Computed values

Mg2Pd5Au5 in C2/m, neutral Au vacancy (next to 3 Au, 2 Mg and 7 Pd), 36-atom cell / HSE12 / near-Fermi-level density of states (DOS, window half-width ≈ 0.4 eV): 0.233 states/eV per atom
Ba3Mg4La in P4/mmm, (110) surface, 8.8 Å film / HSEsol / work function: 2.7 eV
VRuCoSi3 in R3m, Cu substituting for Ru, 1 in 4 / DFT-r2SCAN / substitutional energy: 0.8 eV
Ni<sub>2</sub>Ge<sub>3</sub>O<sub>8</sub> in C2/m / DFT-PBEsol / Hill shear modulus: 74.34 GPa / E<sub>VRH</sub>: 192.9 GPa / maximum atom-resolved spin moment: 1.556 Bohr magnetons / Hill-averaged Poisson ratio: 0.298 / aggregate compressional wave velocity V<sub>P</sub>: 6.644 km s⁻¹ / transverse sound velocity v<sub>t</sub> of the polycrystalline aggregate: 3.567 km s⁻¹
calcium scandium molybdenum oxide Ca<sub>2</sub>ScMoO<sub>6</sub> in C2/m / MACE-MPA-0 (machine-learned potential) / bulk elastic modulus: 148 GPa
Sr<sub>2</sub>Pt<sub>5</sub>Ag<sub>5</sub> intermetallic in Pmmm / mBEEF / near-Fermi-level density of states (DOS, window half-width ≈ 0.4 eV): 0.362 states/eV per atom
yttrium ruthenium cobalt silicide Y<sub>2</sub>RuCoSi<sub>2</sub> in P-4m2, neutral interstitial H (H<sub>i</sub>), 24-atom supercell, elemental reference states / DFT (LDA) (remark: doubtful: it includes the strain energy of another functional's geometry) / ΔE<sub>f</sub>: -0.9 eV
MoRh<sub>6</sub>Ga intermetallic in P4/mmm / DFT-r2SCAN / bulk elastic modulus: 265 GPa
BaCaPb intermetallic in P4/nmm, (0 0 1) surface, film thickness 8.4 Å / DFT-r2SCAN / electron affinity (EA): 1.6 eV
NiSn<sub>2</sub> intermetallic in Pnma / PET-OMat-S (machine-learned potential) / cell volume per atom: 21 Å³/atom
Ti<sub>2</sub>MoAu intermetallic in P4/mmm, (1 1 0) surface, film thickness 4.5 Å / DFT-PBEsol / near-Fermi-level density of states (DOS, window half-width ≈ 0.2 eV): 0.903 states/eV per atom
zirconium nickel indium antimonide Zr<sub>2</sub>Ni<sub>2</sub>InSb in I-42d / DFT-r2SCAN / enthalpy of formation: -0.7 eV per atom